DFT results

crystal & space group & theory & result \\
\hline
LaZnIn2 & Cmcm, orthorhombic & DFT (r2SCAN) & average Bader volume per La atom 25.1 Å^3; average Bader volume per Zn atom 19.7 Å^3; average Bader volume per In atom 27.5 Å^3 \\
Cs3Y2PaS6 & C2/m, monoclinic & r²SCAN+rVV10 & average Bader volume per Cs atom 35.0 Å^3; average Bader volume per Y atom 15.1 Å^3; average Bader volume per Pa atom 21.0 Å^3; average Bader volume per S atom 31.4 Å^3 \\